{"formula": "La3YO6", "sg": "R-3", "case": "(14-50) surface, ending in O over LaO, from the bulk band edges", "xc": "HSE06 hybrid DFT", "electron affinity [eV]": -0.21}
{"formula": "Nd7S6Cl9", "sg": "P2/c", "case": "(3 1 1) face, Cl-terminated, with Cl, Cl and S2Cl2 beneath, from the bulk band edges", "xc": "r2SCAN+rVV10", "remark": "4f levels left out", "electron affinity [eV]": 3.82}
{"formula": "Ga3Cl7", "sg": "Pna21", "case": "(100) surface, ending in half a plane of Cl over Cl, from the bulk band edges", "xc": "r2SCAN+rVV10", "electron affinity [eV]": 3.01}
{"formula": "KLi3PbO4", "sg": "P-1", "case": "(1 1 4) face, KLi3PbO4-terminated, with KLi3PbO4 beneath, from the bulk band edges", "xc": "r2SCAN meta-GGA", "electron affinity [eV]": 3.42}
{"formula": "ZnScRhO4", "sg": "Imma", "case": "(0 1 1) face, terminated by half a layer of Sc, with Zn beneath, from the bulk band edges", "xc": "r2SCAN meta-GGA", "electron affinity [eV]": 2.07}
{"formula": "Y2Cu(SO4)2(TeO3)2", "sg": "P-1", "case": "(0 1 0) face, O-terminated, with O and Te beneath, from the bulk band edges", "xc": "r2SCAN meta-GGA", "electron affinity [eV]": 5.14}
{"formula": "BaBi2F8", "sg": "C2/m", "case": "(0 0 1) face, BaF2-terminated, with F beneath, from the bulk band edges", "xc": "r2SCAN meta-GGA", "electron affinity [eV]": 1.51}
{"formula": "Cu3VTe2Se2", "sg": "Cmm2", "case": "(021) surface, ending in 3 Cu over Se, from the bulk band edges", "xc": "HSE06 hybrid DFT", "electron affinity [eV]": 4.86}
{"formula": "MoO3 (molybdenum trioxide)", "sg": "Cmcm", "case": "(1 1 0) face, O-terminated, with Mo beneath, from the bulk band edges", "xc": "HSE06 hybrid DFT", "electron affinity [eV]": 5.87, "measured": "MoO3 (Pnma): electron affinity = 6.4 eV"}
{"formula": "Mg2Mo3O8", "sg": "P63mc", "case": "(10-10) face, terminated by half a layer of O, with O beneath, from the bulk band edges", "xc": "r2SCAN+U", "electron affinity [eV]": 4.27}
{"formula": "LiRuF6", "sg": "R-3", "case": "(01-12) surface, ending in F over 2 F, from the bulk band edges", "xc": "r2SCAN meta-GGA", "electron affinity [eV]": 7.18}
{"formula": "Zn4CoO5", "sg": "P3m1", "case": "(10-10) face, Zn3Co2O5-terminated, with Zn5O5 beneath, from the bulk band edges", "xc": "r2SCAN+U", "electron affinity [eV]": 4.72}
{"formula": "LiSrBi", "sg": "Pnma", "case": "(1 0 0) face, terminated by half a layer of Sr, with Li, Bi, Bi, Li, 2 Sr and Li beneath, from the bulk band edges", "xc": "r2SCAN+rVV10", "electron affinity [eV]": 0.89}
{"formula": "Hf2(CN2)N2", "sg": "P-3m1", "case": "(01-11) face, N-terminated, with N and Hf2C beneath, from the bulk band edges", "xc": "HSE06 hybrid DFT", "electron affinity [eV]": 2.68}
{"formula": "In2SnTe", "sg": "I-42d", "case": "(101) surface, ending in half a plane of In over Sn, from the bulk band edges", "xc": "HSE06 hybrid DFT", "electron affinity [eV]": 4.13}
{"formula": "Ba6SrZr(BO3)6", "sg": "R-3", "case": "(11-20) face, terminated by half a layer of Ba2O2, with Ba beneath, from the bulk band edges", "xc": "r2SCAN meta-GGA", "electron affinity [eV]": -0.80}
{"formula": "MgMnGe2O6", "sg": "C2/c", "case": "(0 1 0) face, MgO2-terminated, with MnGe2O2 beneath, from the bulk band edges", "xc": "HSE06 hybrid DFT", "electron affinity [eV]": 3.54}
{"formula": "Ca4TiN4", "sg": "P-1", "case": "(1 0 1) face, Ca-terminated, with CaN beneath, from the bulk band edges", "xc": "r2SCAN meta-GGA", "electron affinity [eV]": 0.10}
{"formula": "Gd2S3-type yttrium oxide", "case": "(1 0 1) face, Y-terminated, with O beneath, from the bulk band edges", "xc": "r2SCAN meta-GGA", "electron affinity [eV]": 1.41, "measured": "Y2O3 (Ia-3): electron affinity = 1.84 eV"}
{"formula": "LaNbO4 (lanthanum niobate)", "sg": "I41/a", "case": "(1 0 1) face, LaO-terminated, with O beneath, from the bulk band edges", "xc": "HSE06 hybrid DFT", "electron affinity [eV]": 0.51}
{"formula": "BeCdGe2P4", "sg": "I-4", "case": "(0 0 1) face, terminated by half a layer of P, with CdGe beneath, from the bulk band edges", "xc": "r2SCAN meta-GGA", "electron affinity [eV]": 4.25}
{"formula": "Cs3SbO3", "sg": "P213", "case": "(1 1 0) face, O-terminated, with CsO2 beneath, from the bulk band edges", "xc": "r2SCAN+rVV10", "electron affinity [eV]": 0.51}
{"formula": "Sn2P2S6", "sg": "P21/c", "case": "(011) surface, ending in SnS over 2 S, from the bulk band edges", "xc": "r2SCAN meta-GGA", "electron affinity [eV]": 3.97}
{"formula": "huntite-type terbium iron borate", "case": "(01-12) face, O-terminated, with TbBO (out of TbFeB2O2) and O beneath, from the bulk band edges", "xc": "r2SCAN+U", "remark": "4f levels left out", "electron affinity [eV]": 4.31}
{"formula": "4H-germanium", "case": "(0001) face, Ge-terminated, with Ge, pattern: 1 of 2 that end so beneath, from the bulk band edges", "xc": "HSE06 hybrid DFT", "electron affinity [eV]": 4.18, "measured": "Ge (diamond, Fd-3m): electron affinity = 4 eV (300 K)"}
{"formula": "BaCaCoN2", "sg": "C2/m", "case": "(0 1 0) face, BaCaCoN2-terminated, with BaCaCoN2 beneath, from the bulk band edges", "xc": "r2SCAN meta-GGA", "electron affinity [eV]": 2.43}
{"formula": "CaGa4O7", "sg": "C2/c", "case": "(100) surface, ending in O over Ga, from the bulk band edges", "xc": "HSE06 hybrid DFT", "electron affinity [eV]": 3.57}
{"formula": "Sr2(O2)F2", "sg": "C2/m", "case": "(110) surface, ending in SrF over O, from the bulk band edges", "xc": "r2SCAN meta-GGA", "electron affinity [eV]": 1.99}
{"formula": "KLi2BO3", "sg": "Pnma", "case": "(0 1 0) face, Li-terminated, with O beneath, from the bulk band edges", "xc": "HSE06 hybrid DFT", "electron affinity [eV]": -0.06}
{"formula": "Cs3Cr2Cl9", "sg": "P63/mmc", "case": "(10-10) face, terminated by half a layer of Cs, with Cl beneath, from the bulk band edges", "xc": "HSE06 hybrid DFT", "electron affinity [eV]": 3.10}
{"formula": "SrMg2Sb2", "sg": "P-3m1", "case": "(10-11) surface, ending in Mg over Sb, from the bulk band edges", "xc": "r2SCAN+rVV10", "electron affinity [eV]": 2.62}
{"formula": "Cu4Ga3AlSe8", "sg": "P1", "case": "(1 1 2) face, Cu2Ga2Se4-terminated, with Cu2GaAlSe4 beneath, from the bulk band edges", "xc": "r2SCAN meta-GGA", "electron affinity [eV]": 4.34}